## type-VIII clathrate Si
DFT-r2SCAN results
formation energy: 0.11 eV per atom

## PrNb2Al20 (Fd-3m)
DFT-r2SCAN results
formation energy: -0.22 eV per atom

## tetragonal LiFe<sub>2</sub>Pd<sub>2</sub> (I4/mmm)
DFT-r2SCAN results
formation energy: -0.20 eV per atom

## Ti36N42H (P3), no spin
DFT-r2SCAN results
formation energy: -1.78 eV per atom

## monoclinic YCI (C2/m)
r²SCAN+D4 results
formation energy: -1.06 eV per atom

## tetragonal Ti<sub>2</sub>CoNiSb<sub>2</sub> (P-4m2)
DFT-r2SCAN results
formation energy: -0.60 eV per atom

## monoclinic ordered In<sub>16</sub>SbTe<sub>7.5</sub>S<sub>15.5</sub> (Pm)
HSEsol results
formation energy: -0.53 eV per atom

## hexagonal FeCo<sub>6</sub>Ni (P-6m2)
DFT-r2SCAN results
formation energy: 0.03 eV per atom

## Fe3Ni18Al2B6 (R-3m)
DFT-r2SCAN results
formation energy: -0.30 eV per atom

## monoclinic CsInSe<sub>2</sub> (C2/c)
r²SCAN+rVV10 results
formation energy: -1.10 eV per atom

## orthorhombic Zr<sub>2</sub>AlGeSi<sub>2</sub> (Amm2)
DFT-r2SCAN results
formation energy: -0.66 eV per atom

## hexagonal Ti<sub>4</sub>Ni<sub>3</sub>Pd<sub>9</sub> (P6<sub>3</sub>/mmc)
DFT-r2SCAN results
formation energy: -0.57 eV per atom